Q: What does DFT (r2SCAN) give for the YBiMg2O6 (11-20) surface (space group R3, No. 146) (on: anion)?
A: The adsorption energy of H on an anion is -2.57 eV.

Q: What does r2SCAN+U give for the Ti9W2O24 (0 0 1) surface (space group C2/m, No. 12) (on: anion)?
A: The adsorption energy of H on an anion is -0.26 eV.

Task: estimate the r2SCAN+U result for the (110) surface of V2O5 (space group Fdd2) (on: anion).
Answer: adsorption energy of H on an anion -1.46 eV

Q: What does DFT (r2SCAN) give for the (110) surface of Bi2MgO6 (space group P42/mnm) (on: anion)?
A: The adsorption energy of H on an anion is -2.75 eV.

Task: estimate the r2SCAN+U result for the (001) surface of V4Si4O13 (space group P-1).
Answer: adsorption energy of H on an anion -0.15 eV

Task: estimate the r2SCAN+U result for the NiCr2O7 (0 0 1) surface (space group P2_1, No. 4) (on: anion).
Answer: adsorption energy of H on an anion -0.95 eV

Task: estimate the DFT (r2SCAN) result for the Rb2Sb4O11 (0 0 1) surface (space group C2/m, No. 12) (on: anion).
Answer: adsorption energy of H on an anion -1.40 eV

Task: estimate the r2SCAN+U result for the (001) surface of SrV4O8 (space group C2/m).
Answer: adsorption energy of H on an anion -0.40 eV